* orthorhombic Ir3YSi2 (Imma): r2SCAN meta-GGA unscreened plasma energy of free electrons 3.58 eV, least unscreened plasma energy over polarisations 2.42 eV, lowest plasmon 20.09 eV, sunlight absorbed by an opaque piece 49 %, daylight through a 10 nm film 24 %, width of hyperbolic range 0.07 eV
* monoclinic Pt4Pd3V (C2/m): r2SCAN meta-GGA states at the Fermi level 0.84 per eV per atom